Computed values

fluorosilicate glass (SiOF) with 7% F (modelled as Si36F8O68), one Xe atom, at one cell's bottleneck, in a ring of 7 Si and 7 O atoms, centred 2.47 Å from the nearest atom of the undisturbed glass, closest contact Xe to O 2.94 Å by rev-vdW-DF2 on r2SCAN+rVV10 geometries (remark: not checked against measurements; the glass is a bond-switching model) -> overall permeation barrier along the optimal minimum-energy path (MEP) through the glass, referenced to the isolated gas species 1.40 eV, overall diffusion barrier along the optimal minimum-energy path (MEP) through the glass, referenced to the lowest-energy site 1.68 eV
low-density SiO2 glass, one HCl molecule, at one cell's bottleneck, in a ring of 8 Si and 8 O atoms, centred 2.79 Å from the nearest atom of the undisturbed glass, closest contact H to O 1.77 Å by r2SCAN+rVV10 (remark: not checked against measurements; the glass is a bond-switching model; the top is approximate, as no saddle converged) -> overall permeation barrier along the optimal minimum-energy path (MEP) through the glass, referenced to the isolated gas species -0.09 eV, overall diffusion barrier along the optimal minimum-energy path (MEP) through the glass, referenced to the lowest-energy site 0.37 eV, ΔZPE (permeation barrier) 0.06 eV
glassy Si4O5N2, one He atom, at one cell's bottleneck, in a ring of 8 Si, 3 N and 5 O atoms, centred 1.98 Å from the nearest atom of the undisturbed glass, closest contact He to O 2.21 Å by r2SCAN on r2SCAN+rVV10 geometries (remark: not checked against measurements; a learned potential made the glass) -> overall permeation barrier along the optimal minimum-energy path (MEP) through the glass, referenced to the isolated gas species 0.51 eV, overall diffusion barrier along the optimal minimum-energy path (MEP) through the glass, referenced to the lowest-energy site 0.50 eV
Si44N62H26 model of a-SiN:H with 20% hydrogen content, one Kr atom, at one cell's bottleneck, in a ring of 8 Si and 8 N atoms, centred 1.32 Å from the nearest atom of the undisturbed glass, closest contact Kr to H 2.33 Å by r2SCAN+rVV10 (remark: not checked against measurements; the glass is a bond-switching model) -> overall permeation barrier along the optimal minimum-energy path (MEP) through the glass, referenced to the isolated gas species 3.65 eV, overall diffusion barrier along the optimal minimum-energy path (MEP) through the glass, referenced to the lowest-energy site 3.19 eV, ΔZPE (permeation barrier) 0.02 eV